DFT results

TiTa2C3 (P-3m1) / LAK (remark: doubtful: it includes the strain energy of another functional's geometry) / enthalpy of formation -0.81 eV per atom
CdMnFe4O8 (F-43m) / PBE+U / magnetization M 1.07 μB/atom
Mg2GeSiN4 (Pc) / GGA-PBE / harmonic average of the effective mass of holes over crystal directions 1.679 m_e
SrHfO3 (Pm-3m), in the unit cell of SrRuO3 / PET-OMat-S (machine-learned potential) / G_VRH 125.7 GPa / E_Hill 326.8 GPa / stiffness matrix element C11 557.7 GPa / stiffness matrix element C12 130.3 GPa / stiffness matrix element C44 86.75 GPa / polycrystalline Poisson's ratio ν (Hill average) 0.300 [experiment: unstrained SrHfO3 (orthorhombic perovskite, Pnma): shear modulus = 87.9 GPa (ceramic, 298 K, 91% dense, ultrasonic pulse-echo), Young's modulus = 220 GPa (ceramic, 298 K, 91% dense, ultrasonic pulse-echo)]
PtPdSi2 (Cc) / DFT-LDA / ρ 10.21 g/cm3 / ⟨dNN⟩ 2.416 Å / a-axis lattice constant 7.053 Å / unit cell dimension b 11.08 Å / unit cell dimension c 6.914 Å / conventional unit cell angle β 120.5 °
CoCuAl2 (P4/mmm) / GGA-PBEsol / a-axis lattice constant 2.841 Å / unit cell dimension c 5.975 Å / ρ 6.076 g/cm3 / ⟨dNN⟩ 2.477 Å
YCu2PS2 (I4/mmm) / MACE-MPA-0 (machine-learned potential) / mean atomic volume 20.8 A^3/atom
cubic LaFeO3 (Pm-3m) / DFT-LDA / magnetization M 0.59 μB/atom [experiment: LaFeO3 (orthorhombic perovskite, Pnma): saturation moment per atom = 0.0088 μB (single crystal, in a saturating field, weak ferromagnetic moment of canted antiferromagnet, bulk)]
Ga3As2Sb (C2221) / PET-OMat-S (machine-learned potential) / mean atomic volume 25.8 A^3/atom
CsCdAs3O6 (R3) / GGA-PBEsol / theoretical E_gap 2.47 eV
Pb2TiMoO6 (Fm-3m) / r2SCAN meta-GGA / density of states within about 0.2 eV of the Fermi energy 0.287 states/eV per atom
Li6HgO4 (P42/nmc) / GGA-PBE / ρ 4.455 g/cm3 / ⟨dNN⟩ 1.966 Å / a-axis lattice constant 6.884 Å / unit cell dimension c 4.818 Å / average nearest-neighbor distance at the 4-coordinate Hg site 2.280 Å
YNbCoAu (Amm2) / SevenNet-l3i5 (machine-learned potential) / lowest zone-center optical phonon frequency (negative if imaginary) -96.85 cm-1
Ga2SeS, sheet / HSE06@PBE / theoretical Eg^dir 3.313 eV
MnCoNi2 (Pmmm), ε_[100] = -1%, uniaxial / MEAM (force field) / mean atomic volume 11.3 A^3/atom
antiperovskite Mn3ZnC (Pm-3m), no spin / GGA-PBEsol / density of states within about 0.4 eV of the Fermi energy 1.629 states/eV per atom